Computed values

K2TiSi3O9 [R3, no. 146] was studied in DFT-r2SCAN, where its total magnetic moment per atom equals 0.00 μB/atom.
Hf2ON [R-3m] was studied in optB86b-vdW, where its total magnetic moment per atom equals 0.00 μB/atom.
Within DFT-r2SCAN, rubidium beryllium phosphate [Pna21, no. 33] is found to have a total magnetic moment per atom of 0.00 μB/atom.
Within DFT-r2SCAN, the Pd-Ag compound Pd7Ag [Fm-3m, no. 225] is found to have a total magnetic moment per atom of 0.25 μB/atom.
strontium gallium germanide (SrGaGe) [P63/mmc, no. 194] was studied in r2SCAN+rVV10, where its total magnetic moment per atom equals 0.00 μB/atom.
Within DFT-r2SCAN, the Fe-Rh compound FeRh3 [P63/mmc, no. 194] is found to have a total magnetic moment per atom of 0.00 μB/atom.
Within DFT-r2SCAN, the Hf-Rh compound Hf7Rh3 [P4/mmm, no. 123] is found to have a total magnetic moment per atom of 0.00 μB/atom.
K5(CN2)3 [Im-3m, no. 229] was studied in DFT-r2SCAN, where its total magnetic moment per atom equals 0.07 μB/atom.